{"formula": "Mn2ZrO6", "sg": "C2/m", "xc": "r²SCAN+U", "remark": "has imaginary modes; without LO-TO splitting", "top zone-centre optical mode [cm⁻¹]": 773}
{"formula": "Tm2SiO5", "sg": "P21/c", "xc": "DFT (r2SCAN)", "remark": "without LO-TO splitting", "top zone-centre optical mode [cm⁻¹]": 1033}
{"formula": "Zn3(VO)2(PO4)4", "sg": "Fmm2", "xc": "DFT (r2SCAN)", "remark": "has imaginary modes; without LO-TO splitting", "top zone-centre optical mode [cm⁻¹]": 1323}
{"formula": "E-type Gd2Si2O7", "sg": "Pnma", "xc": "DFT (r2SCAN)", "remark": "without LO-TO splitting", "top zone-centre optical mode [cm⁻¹]": 1040}
{"formula": "Ba8SrB6N12", "sg": "Pm-3m", "xc": "DFT (r2SCAN)", "remark": "has imaginary modes; without LO-TO splitting", "top zone-centre optical mode [cm⁻¹]": 1714}
{"formula": "CaMn3(P2O7)2", "sg": "P21/c", "xc": "r²SCAN+U", "remark": "without LO-TO splitting", "top zone-centre optical mode [cm⁻¹]": 1214}
{"formula": "CaZn11", "sg": "I41/amd", "xc": "DFT (r2SCAN)", "remark": "without LO-TO splitting", "top zone-centre optical mode [cm⁻¹]": 232}
{"formula": "Rb2KHgF6", "sg": "P-1", "xc": "DFT (r2SCAN)", "remark": "has imaginary modes; without LO-TO splitting", "top zone-centre optical mode [cm⁻¹]": 458}